First-principles data

We ran OFR2 on rhombohedral IrSn (R-3m, #166) and found that its theoretical band gap is 0.0 eV.
When orthorhombic BaAu (Pnma, #62) is calculated with AM05, the theoretical band gap is 0.0 eV.
When cubic HfAg4Zn (F-43m, #216) is calculated with PBEsol, the theoretical band gap is 0.0 eV.
We ran r²SCAN on monoclinic IrRuNiSi3 (Pm, #6) and found that its theoretical band gap is 0.0 eV.
When Cs2ThI6 (Fm-3m) is calculated with HLE16 (remark: doubtful), the theoretical band gap is 1.9 eV.
When Ru3Pt2PdNi6 (Pmm2) is calculated with PBEsol, the theoretical band gap is 0.0 eV.
When monoclinic Cd2Zr3O8 (C2/m, #12) is calculated with PBEsol, the theoretical band gap is 3.2 eV.
When tetragonal MgFeSn (P4/nmm, #129) (spin-parallel state) is calculated with r²SCAN, the theoretical band gap is 0.0 eV.
When In2Se5 (Cc) (-3% uniaxial strain along [100], other dimensions held) is calculated with HSE06+D3(BJ), the theoretical band gap is 2.0 eV.
When tetragonal HgInGa4Se8 (P-42m, #111) (+0.5% biaxial strain parallel to (001)) is calculated with HSE06, the theoretical band gap is 0.0 eV.
In the lab, Se (P3121) shows a band gap of 1.74 eV. We ran BLYP+D3(BJ) on Se (R-3m) and found that its theoretical band gap is 0.0 eV.
When rhombohedral In4Al3Sb7 (R3m, #160) is calculated with HSE06, the theoretical band gap is 0.9 eV.
We ran HSEsol on Sr2CdZnO2S2 (P3m1) (on the lattice of Ba2CdZnO2S2) and found that its theoretical band gap is 2.8 eV.
We ran r2SCAN+rVV10 on tetragonal SbOBr (P4/nmm, #129) and found that its theoretical band gap is 1.7 eV.
When hexachlorobenzene (C6Cl6) is calculated with r2SCANh, the theoretical band gap is 4.4 eV.
When Cs2LiCoC6N6 (Fm-3m) is calculated with PBEsol+DMFT, the theoretical band gap is 4.4 eV.
When TiMoMgC (P63mc) (on the lattice of TiMoInC) is calculated with PBEsol, the theoretical band gap is 0.0 eV.
We ran HSE06 on tetragonal WRuCu (I4mm, #107) (+2% biaxial strain parallel to (110)) and found that its theoretical band gap is 0.0 eV.
When tetragonal Pt5NiGeSi2 (I-4m2, #119) is calculated with BEEF-vdW, the theoretical band gap is 0.0 eV.
We ran HSE06 on orthorhombic Sr2Au3Ag4 (Fmmm, #69) (ε_[001] = +1.5%, uniaxial) and found that its theoretical band gap is 0.0 eV.
We ran HSE06 on rhombohedral Co4Ag (R-3m, #166) and found that its theoretical band gap is 0.0 eV.
When orthorhombic Cu2HgSiS2Se2 (Fmm2, #42) is calculated with HSE06, the theoretical band gap is 1.4 eV.
When La2Co3Ga (R-3m) is calculated with BEEF-vdW, the theoretical band gap is 0.0 eV.
When Co4Si (I4/m) (spins parallel) is calculated with BEEF-vdW, the theoretical band gap is 0.0 eV.